## β-gallium sesquioxide [C2/m, No. 12], Zn substitutional on Ga paired with a N substitutional on O, charge +2, spin 1, on the Ga site with 4 O at a mean 1.84 Å and the O site with 3 Ga at a mean 1.91 Å, about C1 symmetry, nucleus: O with 2 Ga at 1.81 to 1.89 Å and 1 Zn at 1.86 Å, 2.96 Å from the atom with the most spin
DD-PBE0 on HSE06 geometries results
remark: the ground state is unsure
Fermi contact hyperfine coupling a_iso of ¹⁷O: -4.88 MHz
¹⁷O dipolar hyperfine coupling T (A∥ = a_iso + 2T): -2.23 MHz
¹⁷O nuclear quadrupole coupling e²Qq/h: 6.18 MHz
site spin magnetisation (Voronoi-cell integration): 0.022 electrons

## reaction Al(CH3CH(CH2)CH3)2(dmap)* → Al(CH3CH(CH2)CH3)(dmap)* + CH3CH(CH2)CH3* on Al-terminated NiAl(100), dmap: 1-dimethylamino-2-propoxide
optB88-vdW//rev-vdW-DF2 results
remark: this method puts whole depositions too far uphill
ΔE of reaction with adsorbates at infinite separation: -0.52 eV

## homogeneous gas-phase protolytic reaction between Co(CH₂CHCH₂)(CO)₃ and HI producing CoI(CO)₃ and CH₃CHCH₂
r²SCAN-D4//ωB97X-D3(BJ) results
remark: the same calculation in ωB97M-V missed its lab check on transition metals' reaction enthalpies
ΔH_rxn at 298 K: -31.7 kJ mol⁻¹

## amorphous In-Zn mixed oxide with a molar In-to-Zn ratio of 1:2, O atom (bonded to 2 In and 2 Zn; 2.86 Å from the defect) at an O vacancy holding one H (charge +1; as H on metal; the missing O was bonded to 2 In and 2 Zn; nearest metals Zn at 1.9 Å, In at 2.0 Å, Zn at 2.3 Å, In at 2.4 Å and Zn at 3.3 Å)
r2SCAN meta-GGA results
remark: not checked against measurements; a learned potential made the glass; without the cell's charged background, about 0.2 eV higher per unit of positive charge; with the core hole its sign may differ
O 1s XPS binding energy shift (initial-state approximation) referenced to the mean of all O sites in the defect-free film: 0.14 eV
ΔEB(O 1s, initial state) with respect to the same site in the defect-free cell: -0.20 eV

## surface reaction Al(CH₃CH(CH₂)CH₃)3(ads) + NiCl₂(ads) → Al(CH₃CH(CH₂)CH₃)3Cl(ads) + NiCl(ads) on Al-terminated Ni₂Al₃(101̄1)
RPBE//rev-vdW-DF2 results
remark: the barrier may be far too high, as the path may not begin at the reactant's lowest pose; only an estimate, as no saddle converged
activation barrier from reactants adsorbed at infinite separation: 0.67 eV

## amorphous In-Zn mixed oxide with a molar In-to-Zn ratio of 1:5, Zn atom (bonded to 4 O; to 5 O without the defect; 2.42 Å from the defect) at an O vacancy (charge 0; the missing O was bonded to 4 Zn; nearest metals Zn at 1.7 Å, Zn at 1.7 Å, Zn at 1.8 Å, Zn at 2.4 Å and Zn at 3.2 Å)
r2SCAN meta-GGA results
remark: such values missed their lab check; a learned potential made the glass
⁶⁷Zn quadrupolar coupling constant C_Q: 40.6 MHz
electric field gradient asymmetry parameter: 0.07

## the aqueous cleavage of the Si-N bond of SiF3-N(SiH3)2 (a cluster model of silicon nitride) by OH⁻, 2 further explicit waters, etchant at 1 mol/L, associative path
DLPNO-CCSD(T)/CBS//B3LYP-D4 plus ωB97M-V/SMD solvation results
remark: this method missed its lab check
G(reactant complex) − G(separated reactants) at 25 °C: 37.5 kJ mol⁻¹
G_rel of the intermediate (adduct, 25 °C, separated reactants as reference): -85.2 kJ mol⁻¹
ΔG_TS2 (Si-N breaking + 2 H transfers, T = 25 °C, relative to the free reactants): -2.0 kJ mol⁻¹
product-complex free energy at 25 °C, referenced to the free reactants: -104.3 kJ mol⁻¹

## amorphous In-Zn mixed oxide with a molar In-to-Zn ratio of 2:1, Zn atom (bonded to 3 O; to 4 O without the defect; 2.75 Å from the defect) at interstitial H (charge -1; as a hydroxyl; nearest metals In at 2.4 Å, In at 2.6 Å, Zn at 2.7 Å, Zn at 2.7 Å and In at 2.8 Å)
r2SCAN meta-GGA results
remark: such values missed their lab check; a learned potential made the glass; it may ionize in a larger cell; metals trap two of the electrons, and in HSE06 such forms are almost never as stable as charge +1
⁶⁷Zn quadrupolar coupling constant C_Q: 31.8 MHz
electric field gradient asymmetry parameter: 0.71

## C on Al's site near the interface of amorphous Al2O3 on amorphous InGa3Zn2O8, 0.6 Å into the amorphous InGa3Zn2O8 from interface 1, at a site bonded to 5 O
HSE06 hybrid DFT results
remark: one site in one model
net magnetic moment (spin only) in charge state +1: 0.00 μ_B
shortest bond length of the C atom, to O, charge state +1: 1.232 Å
intrinsic atomic orbital charge, C atom, q = +1: 0.76 e

## amorphous In-Ga oxide (In:Ga = 1:1), In atom (bonded to 6 O at 2.13 to 2.36 Å), defect-free, quenched sample 7
r²SCAN with semicore states results
remark: such values missed their lab check, which had only other elements; a learned potential made the glass
¹¹⁵In quadrupolar coupling constant C_Q: -211 MHz

## MoI4 adsorbed on Si-terminated Mo3Si(110) precovered with 17.7 Mo per nm², 1.35 nm² cell
r²SCAN+rVV10//rev-vdW-DF2 results
remark: the same calculation in rev-vdW-DF2 missed its lab check on clean surfaces; an adsorbed state may be short-lived; it may split as it lands
adsorbate binding energy (negative = attractive): -7.67 eV

## fluorinated wurtzite ZnO(10-10), with 11.9 F per nm², ligand transfer F* + CCl4 → Cl* + CFCl3, which hands Cl to a top Zn atom (originally bonded to 4 F and 1 O), 1.34 nm² cell
RPBE//r²SCAN+rVV10 results
remark: r2SCAN+rVV10 missed its lab check on barriers; a higher saddle may lie on the way; the surface is metastable, as it has a lower form
reverse activation barrier relative to the adsorbed products: 0.62 eV

## Ge-doped BP (F-43m, 3.12% of P sites substituted, 1.3×10²¹ cm⁻³), periodic array of neutral dopants, at the undoped r2SCAN lattice, no spin-orbit coupling
TASK on r²SCAN geometries results
remark: not checked against measurements
energy shift on doping of the lowest component of the split conduction band minimum: 0.068 eV
spectral weight of the lowest level of the split conduction band edge: 89 %
change in energy on doping of the second-lowest level arising from the conduction band edge splitting: 0.217 eV
spectral weight of the first excited sublevel of the split conduction band minimum (CBM): 9 %

## bond-breaking step MoO₂Br₂* → MoOBr₂* + oxygen adatom on molybdenum (321) with a preadsorbed NH density of 12.6 nm⁻², 1.11 nm² cell
optB88-vdW//rev-vdW-DF2 results
remark: the same calculation in rev-vdW-DF2 missed its lab check on clean surfaces' barriers; the barrier may be far too high, as the top wasn't joined to the reactant; no saddle, as the path falls straight to the products
barrier along the proposed path, relative to the gas-phase reactant: -3.08 eV

## Sn4 cluster adsorbed on monolayer MoTe₂, unreacted with the surface
rev-vdW-DF2 results
remark: the same calculation in r2SCAN+rVV10 missed its lab check
energy of the non-flat (heaped or upright) geometry referenced to the flat-lying geometry: 0.70 eV

## clean (0001) surface of β-Si₃N₄, Si atom (bonded to 3 C and N; Si-C 1.86 to 1.88 Å, Si-N 1.88 Å) of intact adsorbed SiMe3(NHSiMe3), coverage 0.67 per nm²
r²SCAN+rVV10 results
remark: the surface is metastable, as it has a lower form; at best metastable, as a reacted form is lower
vertical offset Δz from the highest non-H atom of the pre-adsorption surface: 2.4 Å

## bare Ir(111), Cl atom (in Cl3W; bonded to W) of the adsorbed product of the step WCl4* → WCl3* + Cl* (earlier: WCl5 dissociates at its bond to Cl), coverage 0.98 per nm²
RPBE ΔSCF on r²SCAN+rVV10 geometries results
remark: not checked against measurements; the product may have lower forms; a charge-transfer final state, so the main line may lie higher
ΔBE(Cl 2p3/2) vs. Cl bonded to H in HCl(g) (adsorbate-free surface work function Φ added): -4.21 eV

## Sc₂O₃ in non-crystalline form, one Ar atom, at one cell's lowest site, centred 1.22 Å from the nearest atom of the undisturbed glass, closest contact Ar to O 2.65 Å
PBE0-D3(BJ) on r²SCAN+rVV10 geometries results
remark: not checked against measurements; a learned potential made the glass; bonds of the glass change
insertion energy (from the gas phase, negative when bound): 1.78 eV

## Ni_Si substitutional defect at the (113) twin boundary in C54-type TiSi₂, one solute atom per 0.72 nm², with a the shortest axis and c the longest
r2SCAN meta-GGA results
remark: not checked against measurements; the fracture surfaces are metastable; may depend strongly on the coverage
effect of solute on work of separation, per solute atom, Rice-Wang (positive = cohesion-enhancing, negative = embrittling), ground-state solute site on either fracture surface: 0.45 eV
change in ideal work of separation per area, solute in its most stable free-surface site on either side: 0.10 J/m²
ΔE_seg,surf vs substitutional site in bulk TiSi₂, most stable site on either fracture surface, negative if bound: -1.83 eV

## amorphous In-Ga mixed oxide with a molar In-to-Ga ratio of 1:5, metal with a share of the trapped electrons at an O vacancy holding one H (charge -1; with two electrons trapped on metals)
HSE06 on r²SCAN geometries results
remark: such values missed their lab check, which had only other elements; a learned potential made the glass; some sites may ionize in a larger cell; some sites include a lasting rearrangement of the glass; most sites are probably less stable than at charge +1
¹¹⁵In C_Q magnitude (mean of 13 In sites): 333 MHz
¹¹⁵In quadrupole coupling e²qQ/h (C_Q), smallest magnitude among 13 sites occupied by In: 125 MHz
max abs(C_Q) for ¹¹⁵In over 13 sites where that atom is In: 483 MHz
1σ width of the distribution of indium-115 quadrupolar coupling (C_Q) magnitudes over 13 In sites: 87 MHz

## monoclinic HfO2 [P21/c], Sr on Hf's site next to Ti on Hf's site, charge -1, spin 1/2, about C1 symmetry, nucleus: Hf with 7 O at 1.98 to 2.31 Å, 2.2 Å from the atom with the most spin
HSE06 hybrid DFT results
remark: this charge is never the stable one; the isotropic part lacks core polarization
Hf-177 isotropic HFCC: -19.9 MHz
¹⁷⁷Hf anisotropic hyperfine parameter b (A∥ = a + 2b): 0.66 MHz

## B interstitial at the coincidence-site interface between θ-CuAl₂(001) (Al-terminated) and WC-type TaN(0001) (N-terminated), one solute atom per 1.08 nm², matched at 3:15 surface cells, rotated by 15°, TaN strained by 0.1% and -3.7%
RPBE results
remark: the same calculation in r2SCAN missed its lab check; an idealized interface, with no sites tried inside the TaN; may depend strongly on the coverage; the conductor would break within itself first; the fracture surfaces are metastable
ΔW_sep per solute atom (Rice-Wang), solute on the TaN fracture surface, negative for embrittlement: -1.92 eV

## BN [F-43m], Cr on B's site, charge 0, spin 3/2, about C2v symmetry, nucleus: N with 4 B at 1.53 to 1.57 Å, 3.99 Å from the atom with the most spin, mean of 2 alike
PBEsol on HSE06 geometries results
isotropic hyperfine parameter A_iso of ¹⁴N: 2.81 MHz
¹⁴N anisotropic hyperfine constant b (A∥ = a + 2b): 0.28 MHz
e²Qq/h (¹⁴N): -0.54 MHz
site spin magnetisation (Voronoi-cell integration): 0.012 electrons

## 4H-carborundum [P6₃mc, No. 186], vanadium substitutional on Si paired with a Ge substitutional on Si, 4H polytype, charge 0, spin 1/2, on the hexagonal site of Si and the quasi-cubic site of Si, about Cs symmetry, nucleus: Si with 4 C at 1.86 to 1.89 Å, 3.09 Å from the atom with the most spin, mean of 2 alike
r²SCAN on HSE06 geometries results
site spin magnetisation (Voronoi-cell integration): 0.009 electrons

## Ge(110) surface with each topmost Ge atom bonded to one H atom, etch step (*Ge)(*GeH)2Ge• + CF4(g) → (*Ge)(*GeH)2GeF + CF3(g) (the dangling bond taking F from CF4), 1.36 nm² cell
r²SCAN+rVV10 results
remark: its k-points omit Γ, so the gap may be too wide
slab LUMO energy vs. vacuum after reaction, with any gas-phase product removed: -3.05 eV

## RuAl(110) with 1.0 Cl per nm² on its terrace, etch step *Ru + *Cl → RuCl(g) (the Ru is an adatom, and takes Cl from the terrace), 1.00 nm² cell
transition-state theory on RPBE//r²SCAN+rVV10 results
remark: not checked against measurements; its electronic state is in doubt; r2SCAN+rVV10's magnetism here may be an artefact; the products lie above the transition state
log10[k(25 °C)/s⁻¹] for crossing the barrier: 8.2
log10[k(250 °C)/s⁻¹] for crossing the barrier: 10.3
log10[k(600 °C)/s⁻¹] for crossing the barrier: 11.4

## Al₇BN₈ [Cm, No. 8], Nb substitutional on Al, an ordered alloy, on the 4b site with 4 N neighbours at a mean 1.90 Å
DD-RSH-CAM results
nearest-neighbour Nb–N distance, charge state -1: 2.07 Å
Nb displacement from the ideal lattice site, charge state -1: 0.30 Å
nearest-neighbour Nb–N distance, charge state -2: 2.12 Å
Nb displacement from the ideal lattice site, charge state -2: 0.35 Å
nearest-neighbour Nb–N distance, charge state -3: 2.03 Å
Nb displacement from the ideal lattice site, charge state -3: 0.32 Å

## rutile tin(IV) oxide [P4₂/mnm, No. 136], Hg substitutional on Sn, charge -1, spin 1/2, about C2h symmetry, nucleus: Sn with 6 O at 2.05 to 2.07 Å, 6.73 Å from the atom with the most spin, mean of 2 alike
PBEsol on HSE06 geometries results
site spin magnetisation (Voronoi-cell integration): 0.002 electrons

## fluorine at the coincidence interface joining Ru(0001) to β-Si₃N₄(0001), one solute atom per 1.58 nm², matched at 25:3 surface cells, rotated by 30°, Si3N4 strained by 2.6% and 2.6%
DFT (PBEsol) results
remark: not checked against measurements; an idealized interface, with no sites tried inside the Si3N4
energy change on moving the solute from a substitutional site in bulk Ru to the most stable segregation site: -4.05 eV

## Si-O bond breaking by acid hydrolysis (H₃O⁺, aqueous) in the SiF₃-OSiH₃ cluster model of SiO₂, 4 further explicit waters, etchant at 1 mol/L, associative path
ωB97M-V/SMD//B3LYP-D4 results
remark: this method missed its lab check; probably too high, as the hydronium must stay beside the bond
G(reactant complex) − G(separated reactants) at 25 °C: 27.6 kJ mol⁻¹
Gibbs free energy of the first transition state (Si-O bond formation) relative to the separated reactants at 25 °C: 40.0 kJ mol⁻¹
G_rel of the 1st intermediate (adduct, T = 25 °C, referenced to separated reactants): 35.0 kJ mol⁻¹
ΔG‡ of TS2 (2 H transfers) measured from the separated reactants at 25 °C: 55.8 kJ mol⁻¹
ΔG of the second intermediate vs. separated reactants (adduct, 25 °C): 42.0 kJ mol⁻¹
Gibbs energy ΔG of the Si–O bond-breaking transition state TS3 at 25 °C referenced to infinitely separated reactants: 48.2 kJ mol⁻¹

## amorphous Si2N2O with 1.7 NH2, 3.4 OH and 3.4 NH per nm², etch step (*NH)2(*O)SiF + HF(g) → (*NH)(*O)SiF2 + *NH2 (HF breaking the Si-N back bond, with a neighbouring group of the surface as the proton's relay), at a site where one Si atom starts bonded to F at 1.59, O at 1.64, N at 1.69, N at 1.71 Å, 1.18 nm² cell
transition-state theory on r²SCAN+rVV10 results
remark: this method missed its lab check on barriers; its edge-sharing tetrahedra may be unusually reactive; one patch of a glass that a learned potential made; one site of one small amorphous model; the surface is metastable, as it has a lower form
log10 of the rate per vacant site in s⁻¹ for barrier crossing from the gas phase, 1 Torr and 250 °C: -1.6
log10 of the rate per vacant site in s⁻¹ for barrier crossing from the gas phase, 1 Torr and 600 °C: -0.2
log10 of the first-order rate constant in s⁻¹ for reaction of the adsorbed reactant at 25 °C: -10.0
log10 of the first-order rate constant in s⁻¹ for reaction of the adsorbed reactant at 250 °C: -0.4
log10 of the first-order rate constant in s⁻¹ for reaction of the adsorbed reactant at 600 °C: 4.7

## the aqueous cleavage of the Si-Si bond of SiF3-SiH3 (a cluster model of silicon) by F⁻ with NH4⁺, 3 further explicit waters, etchant at 1 mol/L, its parts already together, associative path
LC-ωPBE-D3(BJ)/SMD//B3LYP-D4 results
remark: this method missed its lab check
G(reactant complex) − G(separated reactants) at 25 °C: 32.8 kJ mol⁻¹
G_rel of the 1st intermediate (adduct, T = 25 °C, referenced to separated reactants): -24.0 kJ mol⁻¹
Gibbs free energy of TS2 (Si–O bond formation) relative to the separated reactants at 25 °C: 6.3 kJ mol⁻¹
ΔG of the second intermediate vs. separated reactants (adduct, 25 °C): 0.6 kJ mol⁻¹
Gibbs free energy of TS3 relative to separated reactants (Si–Si cleavage, 25 °C): 74.9 kJ mol⁻¹
ΔG(isolated reactants → IM3) at 25 °C (bond broken and new group on the center in IM3): 57.1 kJ mol⁻¹